{"compound": "AlMe2(OiPr) adsorbed on dried amorphous SiO2, with strained, exposed Si and 1.4 free OH per nm²", "system": "coverage 0.69 per nm², intact", "method": "HSE06-D3//r2SCAN+rVV10", "remark": "the same calculation in r2SCAN+rVV10 missed its lab check; one small patch, and a learned potential made the glass; counts from the monomer, though the vapour can be largely dimers; the surface is metastable, as it has a lower form; at best metastable, as a reacted form is lower in r2SCAN+rVV10", "ΔE_ads (negative means binding) [eV]": -2.37}
{"compound": "SiH(NMe2)3 adsorbed on Si(111), with one H on each top Si atom", "system": "coverage 0.87 per nm², intact", "method": "ωB97M-V//r2SCAN+rVV10", "remark": "not checked against measurements", "ΔE_ads (negative means binding) [eV]": -0.65}
{"compound": "EtOH adsorbed on bare α-Al2O3(0001)", "system": "coverage 0.73 per nm², intact", "method": "RPA@PBEsol//r2SCAN+rVV10", "ΔE_ads (negative means binding) [eV]": -1.58}